α-cristobalite SiO2(101) with 4.9 single silanols per nm², reaction O-AlEt2* + N2H4 → O-AlEt(NHNH2)* + C2H6 (co-reactant's ligand exchange; following O-H* + AlEt3 → O-AlEt2* + C2H6; the grafted Al is bonded to one O and one OH of the surface), 1.63 nm² cell; transition-state theory on HSE06-D3(BJ)//r²SCAN+rVV10 (remark: r2SCAN+rVV10 missed its lab check on barriers); log10 surface reaction rate constant (s⁻¹, from the adsorbed state, 100 °C) 1.8; log10 surface reaction rate constant (s⁻¹, from the adsorbed state, 200 °C) 4.0; log10 surface reaction rate constant (s⁻¹, from the adsorbed state, 300 °C) 5.5; log10 surface reaction rate constant (s⁻¹, from the adsorbed state, 400 °C) 6.5
H-Ge(111) surface with each top Ge atom singly terminated, etch step (*Ge)SiH2(OH) + HF(g) + H2O(g) → *GeH + H2O(g) + SiH2F(OH)(g) (HF breaking the last Si-Ge back bond, with H2O as the proton's relay), 1.25 nm² cell; transition-state theory on HSE06-D3(BJ)//r²SCAN+rVV10 with a CCSD(T) cluster correction (remark: r2SCAN+rVV10 missed its lab check on barriers); log10 of the elementary-step rate constant in s⁻¹ from the adsorbed state at T = 25 °C -9.1; log10 of the elementary-step rate constant in s⁻¹ from the adsorbed state at T = 250 °C -0.9; log10 of the elementary-step rate constant in s⁻¹ from the adsorbed state at T = 600 °C 3.3
β-Si3N4(0001) with respective NH2 and NH surface densities of 6.0 and 6.0 nm⁻², reaction N-H* + Si(OMe)4 → N-Si(OMe)3* + MeOH (first ligand exchange), 1.50 nm² cell; transition-state theory on r²SCAN+rVV10 (remark: this method missed its lab check on barriers; a higher saddle may lie on the way); log10 surface reaction rate constant (s⁻¹, from the adsorbed state, 100 °C) -0.7; log10 surface reaction rate constant (s⁻¹, from the adsorbed state, 200 °C) 2.1; log10 surface reaction rate constant (s⁻¹, from the adsorbed state, 300 °C) 3.9; log10 surface reaction rate constant (s⁻¹, from the adsorbed state, 400 °C) 5.1